Computed values

Formula & Space group & Theory & Remark & net magnetic moment μ [μ_B/atom] \\
\hline
AgSbKr$_2$Cl$_6$ & #225 & r2SCAN meta-GGA & - & 0.00 \\
BC$_4$N & #156 & r2SCANh & - & 0.00 \\
ordered CsMg$_{0.5}$Hg$_{0.5}$F$_3$ & #164 & r2SCAN+rVV10 & - & 0.00 \\
Cd$_3$Tl$_2$Se$_4$ & #132 & r2SCAN+rVV10 & - & 0.00 \\
AuCs$_5$Te$_2$ & #63 & DFT (PBE) & - & 0.00 \\
AlZrRh$_2$ & #225 & r2SCAN meta-GGA & the magnetic order is undecided & 0.06 \\
Sr3Hg & Pnma & DFT (PBE) & - & 0.00 \\
(HClO)2(Cl2) & P21/c & PBE+D3 & - & 0.00 \\
VTa$_3$S$_6$ & #182 & r2SCAN+rVV10 & the magnetic order is undecided & 0.00 \\
HfZr2Se4S2 & P-3m1 & r2SCAN+rVV10 & - & 0.00 \\
rhombohedral Ni$_3$C & - & r2SCAN meta-GGA & - & 0.00 \\
IrCrP & #189 & DFT (PBE) & - & 0.00 \\